With transition-state theory on ωB97M-V//r2SCAN+rVV10, we obtain for the reaction O-H* + Ru(EtCp)2 → O-Ru(EtCp)* + EtCpH (Ru(EtCp)2 = bis(ethylcyclopentadienyl)ruthenium) at a full inhibitor layer of methanesulfonic acid (bound by MeSO3H + OH* → CH3SO3* + H2O; 3.4 per nm²) on amorphous SiO₂ with 4.1 OH per 100 Å² of surface (surface cell area 1.45 nm², p = 10 Pa) (remark: not checked against measurements; a spectator ligand has slipped on or left its metal; one patch of a glass that a learned potential made; the slab has a lower form; with estimated vibrations) an Arrhenius E_a of the reaction from the adsorbed state at 250 °C of 4.16 eV, a log10 of the rate constant from the adsorbed state in s⁻¹ at 250 °C of -29.0, a log10 k_r (reverse reaction, k_r in s⁻¹) at 250 °C of 11.7 and a log10 of the reactive sticking coefficient at 250 °C of -39.9.